| Crystal | Space group | Case | Functional | Result |
|---|---|---|---|---|
| VFe6Ge | P4/mmm | - | r²SCAN | logarithmic volume derivative of the magnetic moment 1.23; bulk modulus 134 GPa |
| Sc5HfCu6 | Cmmm | - | r²SCAN | absorptive part of the interband relative permittivity at 3 eV 8.3; absorptive part of the interband relative permittivity at 5 eV 7.1 |
| PbHg2Cl6 | P-1 | - | r²SCAN | r2SCAN-calculated gap in the absence of spin-orbit effects 2.86 eV |
| PtPuBr6 | C2/m | - | r²SCAN+rVV10 | conduction-band effective mass at 8° from [10−1] 1.9 m_e; conduction-band effective mass at 8° from [101] 20 m_e; electron mass parallel to the b-axis 36 m_e |
| Ba3CrNp2O9 | Cm | - | r²SCAN+U | largest sphere-integrated spin magnetisation 2.54 μ_B |
| SrSi | Cmcm | - | r²SCAN | bulk modulus 45 GPa |
| CaLa4Sn15 | P4/mmm | - | r²SCAN | maximum ρλ over the transport axes 12.6 ×10⁻¹⁶ Ω m² |
| Ag2MnV2Se6 | C2/m | - | r²SCAN | magnetic moment on the manganese atom 3.56 μ_B; magnetic moment on the vanadium atom 1.82 μ_B |
| Mn3Cr3Te2O16 | P1 | - | r²SCAN+U | mean Bader basin volume V_Bader of Mn 7.2 Å³; mean Bader basin volume V_Bader of Cr 7.8 Å³; mean Bader basin volume V_Bader of Te 8.8 Å³; mean Bader basin volume V_Bader of O 12.9 Å³ |
| Pt5Sb2 | Cmcm | 121Sb Mössbauer spectroscopy | r²SCAN | isomer shift at Sb nuclei (InSb standard) 0.80 mm/s; quadrupole coupling eQV_zz at the Sb site -3.18 mm/s; electric field gradient (EFG) Vzz at antimony nuclei 7.26 ×10²¹ V/m²; quadrupole asymmetry parameter for antimony 0.41 |
| In3SbSe6 | P21/m | - | r²SCAN+rVV10 | mean net atomic charge of In from Bader analysis 1.19 e; mean net atomic charge of Sb from Bader analysis 1.04 e; mean net atomic charge of Se from Bader analysis -0.77 e |
| C7H11N3O | P21/m | - | r²SCAN+rVV10 | mean net atomic charge of C from Bader analysis 0.62 e; mean net atomic charge of H from Bader analysis 0.10 e; mean net atomic charge of O from Bader analysis -1.30 e; mean net atomic charge of N from Bader analysis -1.38 e |